Computed values

compound & space group & case & method & remark & result \\
\hline
monoclinic ordered AgBiSe$_{0.5}$Te$_{1.5}$ & C2/m, no. 12 & - & r²SCAN & - & ΔH$_{f}$ -0.19 eV/atom \\
SnTeH2 & R-3m & - & rVV10 & without LO-TO splitting & highest optical phonon frequency at Γ 1061 cm⁻¹ \\
triclinic Ag1 In1 Se1 Sn1 Te3 & P1, no. 1 & - & r²SCAN & - & ΔH$_{f}$ -0.34 eV/atom \\
monoclinic Cd1 Cu2 S2 Se2 Sn1 & C2, no. 5 & +1.5% biaxial strain parallel to (001), zero out-of-plane strain & LDA & - & elastic strain energy 4.717 meV/atom; mean biaxial stress (tension positive) 2.316 GPa \\
WTiSi3C5 & P3m1 & -0.8% uniaxial strain along [11-20] & SCAN+rVV10 & - & volume 11.3 Å³/atom \\
orthorhombic Hg1 Se1 & Pnma, no. 62 & (100) biaxial strain, ε = -1.5% & rVV10 & - & lowest optical phonon frequency at Γ (imaginary shown as negative) 17.40 cm⁻¹ \\
monoclinic Ba1 Cs1 Rb1 S4 Th1 & P2/m, no. 10 & - & MACE-MPA-0 (machine-learned potential) & - & ΔH$_{f}$ -1.79 eV/atom \\
Hf2NiGa & P4/mmm & - & PBEsol & - & directionally averaged resistivity–mean free path product 10.63 10⁻¹⁶ Ω m²; basal-plane resistivity scaling figure of merit (ρ$_{0λ}$) 10.17 10⁻¹⁶ Ω m²; Hill-averaged Poisson ratio 0.349; longitudinal wave velocity of the polycrystalline aggregate 4.054 km s⁻¹; isotropic aggregate V$_{S}$ 1.952 km s⁻¹; elastic Debye temperature θ$_{D}$ 256.6 K \\
orthorhombic Ge1 Hf1 La1 & Fmmm, no. 69 & - & PBEsol & - & volume 24.1 Å³/atom \\
trigonal N3 Ru1 Ti1 Zr1 & P312, no. 149 & - & r²SCAN & - & DOS within ~0.4 eV of E$_{F}$ 0.485 states/eV per atom \\
trigonal Al2 La1 Si2 Y1 & P$\bar{3}$m1, no. 164 & - & TM & - & volume 20.9 Å³/atom \\
tetragonal Rh3 Ti5 & P4/mmm, no. 123 & - & PBEsol & - & ΔH$_{f}$ -0.66 eV/atom \\
hexagonal La1 O2 Rb1 & P6$_{3}$/mmc, no. 194 & - & r²SCAN & - & ΔH$_{f}$ -2.83 eV/atom \\
tetragonal Ag1 F4 Sr1 & I4/mcm, no. 140 & - & SCAN+rVV10 & - & DOS within ~0.4 eV of E$_{F}$ 0.452 states/eV per atom \\
orthorhombic Eu1 Ge4 Ir4 Sr1 & Cmmm, no. 65 & - & PBEsol & - & B$_{0}$ 124 GPa \\
orthorhombic As2 Ga2 N1 Sb1 & Imm2, no. 44 & - & PBEsol & - & ΔH$_{f}$ 0.10 eV/atom \\
orthorhombic Hf2 Mn1 N1 & Cmcm, no. 63 & - & HSE06 & - & net magnetic moment μ 0.96 μB/atom \\
monoclinic ordered In$_{0.6}$Ga$_{0.4}$P$_{0.4}$Sb$_{0.6}$ & C2, no. 5 & - & PBEsol & - & lowest optical phonon frequency at Γ (imaginary shown as negative) 56.95 cm⁻¹ \\
rhombohedral Cu1 Ni2 Pd1 Sc4 & R$\bar{3}$m, no. 166 & (10$\bar{1}$0) biaxial strain, ε = +0.5% & PBEsol & - & DOS within ~0.2 eV of E$_{F}$ 0.659 states/eV per atom; elastic strain energy 0.478 meV/atom; mean biaxial stress (tension positive) 0.910 GPa \\
orthorhombic Li3 S2 Sb1 Se2 & Fmm2, no. 42 & - & TPSSh & - & volume 23.4 Å³/atom \\
orthorhombic ordered Ta$_{0.5}$Nb$_{0.5}$N & Fmmm, no. 69 & - & PBEsol & doubtful: the cell and its end members may not have kept one structure & mixing energy relative to NbN and TaN in the Pm$\bar{3}$m structure -3.203 meV/atom \\
orthorhombic ordered ZrNbAl$_{0.75}$Ga$_{0.25}$ & Amm2, no. 38 & - & r²SCAN & - & average bond length from Al to its 9 closest atoms 2.835 Å \\
rhombohedral ordered BaS$_{0.25}$Se$_{0.75}$ & R$\bar{3}$m, no. 166 & in the unit cell of Pb$_{4}$SSe$_{3}$ & HSE06 & - & computed bandgap energy 2.37 eV \\
Rb2VBr4I2 & C2/m & - & PBEsol & - & ΔH$_{f}$ -1.29 eV/atom \\